{"formula": "indium diffusion along the coincidence-site-lattice interface between copper (111) and titanium-terminated TiN(111)", "case": "lattices matched 4:3 by surface cells, in-plane rotation 30°, TiN lattice strained to fit by -2.4% and -2.4%", "xc": "RPBE", "remark": "the same calculation in r2SCAN missed its lab check; an idealized interface", "activation energy for migration of the In–vacancy pair on Cu sites along [-101] [eV]": 0.63}